DFT results

According to LDA, the Ni-Cu compound Ni5Cu (P-6m2) (ε_biax = +1.5% in the (0001) plane) has a calculated energy band gap of 0.00 eV.
According to r2SCAN, the Sr-Ca-Pt-Li compound SrCa5Pt3Li3 (Cm) (external pressure of 0.5 GPa) has a calculated energy band gap of 0.00 eV.
According to HSE06, Ge3Bi2Te6 (R-3m) (+5.4% shear strain between [1-100] and [0001]) has a calculated energy band gap of 0.88 eV. Experiment gives unstrained Ge3Bi2Te6 (R-3m) a band gap of 0.24 eV (0 K).
According to HSE06, RbSc5Te4Se4 (Cm) (ε_biax = +1.2% in the (001) plane) has a calculated energy band gap of 1.42 eV.
At the PBEsol level, ordered Cu4Sn0.5Ge0.5 (P422) (uniaxial strain ε = +0.5% along [110]) shows a calculated energy band gap of 0.00 eV.
According to LDA, the Sc-Pd compound ScPd (Cmmm) has a calculated energy band gap of 0.00 eV. In experiments on ScPd (CsCl type, Pm-3m), the band gap is 0 eV (a metal, no gap).
According to HSE06, the titanium manganese selenide TiMn2Se6 (P-3m1) (external pressure of 2 GPa) has a calculated energy band gap of 0.00 eV.
According to HSE06, Nb6Cu7 (R-3m) (on the lattice of Nb6Pt7) has a calculated energy band gap of 0.00 eV.
At the MS-PBEl level, the lead tin telluride PbSnTe2 (P4/mmm) (ε_biax = -1.5% in the (001) plane) shows a calculated energy band gap of 0.00 eV.
According to r2SCAN, the tantalum tungsten silicide Ta3WSi3 (R3m) has a calculated energy band gap of 0.00 eV.
At the TPSSh level, the strontium calcium bismuth oxide SrCa4Bi2O2 (Pmm2) shows a calculated energy band gap of 1.11 eV.
At the r2SCAN+D3(BJ) level, C14H10N4Te4 (P-1) (external pressure of 1 GPa) shows a calculated energy band gap of 0.00 eV.